Q: What does PET-OMAD-S (machine-learned potential) give for hexagonal KCu4In6 (P-6m2)?
A: The lowest Γ-point phonon frequency excluding acoustic modes (imaginary reported as negative) is 46.72 cm⁻¹.